First-principles data

| compound | case | theory | remark | result |
|---|---|---|---|---|
| V_O–N complex near the a-SiO₂/a-InGaZnO₄ interface, model 2 | 2.3 Å into the amorphous InGaZnO4 from interface 1 | r2SCAN meta-GGA | one site in one model; a metastable level in HSE06; the glass itself may hold the carrier; the same calculation in HSE06 missed its lab check | transition level above valence band of amorphous InGaZnO4 (0/-1) 1.03 eV |
| missing O atom near the interface of amorphous Al₂O₃ with amorphous InGaZnO₄ | 4.3 Å into the amorphous Al2O3 from interface 1, at a site bonded to 4 Al | HSE06 hybrid DFT | one site in one model; one charge is only metastable; includes a wider rearrangement of the stack; a lower structure may be missing; this method missed its lab check | transition level above valence band of amorphous InGaZnO4 (+2/+1) 4.01 eV; transition level below conduction band of amorphous InGaZnO4 (+2/+1) -1.38 eV; transition level above valence band of amorphous Al2O3 (+2/+1) 3.77 eV; transition level below conduction band of amorphous Al2O3 (+2/+1) 1.67 eV; transition level above valence band of amorphous InGaZnO4 (+2/0) 4.01 eV; transition level below conduction band of amorphous InGaZnO4 (+2/0) -1.38 eV |